First-principles data

| crystal | symmetry | system | method | remark | calculated band gap [eV] | observed |
|---|---|---|---|---|---|---|
| CrNbC2 | P-6m2 | (11-20) surface, 4.4 Å film | DFT-r2SCAN | doubtful | 0.0 | - |
| ordered Cd₀.₅Hg₀.₅S | P3m1 | (11-20) slab, 6.2 Å film | HSE06@PBE | - | 2.5 | - |
| GeBi₂Te₄ | R-3m | two-dimensional structure, 2 layers | DFT-HSE06 | - | 1.0 | bulk GeBi2Te4 (R-3m): band gap 0.18 eV |
| TiW₇ | Cmmm | - | DFT-PBEsol | - | 0.0 | - |
| rhombohedral antimony triselenide | R-3m | - | r²SCAN+D3(BJ) | - | 0.1 | Sb2Se3 (phase not stated): band gap 1.2 eV (direct, approximate value) |
| Ca₂SbBr | P-6m2 | (11-20) slab, 7.9 Å film | HSE06@PBE | - | 1.8 | - |
| ScVAs2Cl2 | Pm | - | DFT (LDA) | - | 0.4 | - |
| ordered In₀.₅Al₀.₅N | P3m1 | (11-20) slab, 10.0 Å film | HSE06@PBE | - | 2.0 | In0.5Al0.5N (alloy, wurtzite, P63mc): optical gap 2.56 eV (film, sputtered on sapphire, degenerate n-type 10^20-10^21 cm-3, Burstein-Moss shifted) |
| ordered LiZnAs₀.₅P₀.₅ | P-4m2 | - | SCAN | - | 1.3 | - |
| InP (indium(III) phosphide) | - | (110) slab, 10.4 Å film | PBE+D4 | - | 1.1 | bulk InP (F-43m): band gap 1.34 eV (298 K) |
| SrH4O3 | Pmc21 | - | revPBE+D3(BJ) | - | 4.6 | - |
| Na₂CuInP₂ | P-4m2 | (001) slab, 7.1 Å film | DFT-HSE06 | - | 0.8 | - |